compound & space group & case & theory & result \\
\hline
Si: the Si(001) surface with 2 Cl and 1 Si added, structure c7a43a & - & - & PBEsol & E − E$_{start}$ 0.43 eV \\
Cd & P-3m1 & face: (0 0 1) & r2SCAN+rVV10, with faces that a learned potential relaxed and DFT didn't & E$_f$ (5 nm NP, from slabs relaxed by MLIP, not DFT) 0.114 eV per atom \\
ordered Ga$_{1.125}$Al$_{0.875}$O$_3$ & Pm & - & DFT (r2SCAN) & average volume per atom 9.9 A^3/atom \\
CCl$_2$Sc$_2$ & R-3m & - & r2SCAN+rVV10 & sliding energy barrier 1.03 meV/Å^2 \\
I$_2$La & P-3m1 & - & r2SCAN+rVV10 & enthalpy of formation -1.58 eV per atom \\
Ba2CaC6O6N6 & R-3 & - & DFT (r2SCAN) & enthalpy of formation -1.38 eV per atom \\
(1 1 1) Ir$_3$W surface & Pm-3m & - & DFT (PBE) & work function Φ 5.34 eV \\
B8 BaO & - & - & DFT (r2SCAN) & weighted surface energy of the Wulff shape 0.67 J/m²; relative area of the most exposed facet family in the Wulff construction 42 %; flatness of the equilibrium crystal shape 1; elongation of the equilibrium crystal shape 1; degree of sphericity of the equilibrium crystal habit 0.95; ΔE$_f$ (5 nm particle) -2.635 eV per atom \\
(0001) AlCuP$_2$S$_6$ surface & P-3 & - & HSE06, with the vacuum from r2SCAN+rVV10 & HSE06 ionisation potential (IP) 6.98 eV; electron affinity χ of the lowest-energy surface calculated with HSE06 3.79 eV \\
NbPt$_8$Ti & P4/m & - & DFT (r2SCAN) & mass per unit volume 18.33 g/cc; energy relative to the most stable decomposition products 89 meV per atom; cohesion energy 6.26 eV per atom; density of states at the Fermi energy 1.18 per eV per atom \\
(1 1 1) In$_3$U surface & Pm-3m & - & RPBE & E$_{ads}$(H) from RPBE 0.00 eV; ΔE_CO* (RPBE) -0.98 eV; RPBE adsorption energy of H relative to that of CO 0.98 eV \\
YIr3B2 & P6/mmm & - & DFT (r2SCAN) & mass per unit volume 14.21 g/cc; energy relative to the most stable decomposition products 12 meV per atom; cohesion energy 7.05 eV per atom; density of states at the Fermi energy 0.30 per eV per atom \\
Nb$_3$Si$_3$Ti$_2$ & P6$_3$/mcm & - & DFT (r2SCAN) & enthalpy of formation -0.71 eV per atom \\
LaRuSi & P4/nmm & - & r2SCAN+rVV10 & mass per unit volume 6.98 g/cc; cohesion energy 6.08 eV per atom; density of states at the Fermi energy 0.73 per eV per atom \\
Cs2Ba2Mg3(CO3)6 & R-3 & - & HSE06+D3 & magnetization M 0.00 Bohr magnetons per atom \\
(3-2-12) AuMo$_6$S$_8$ surface & R-3 & - & DFT (r2SCAN) & work function Φ 5.45 eV \\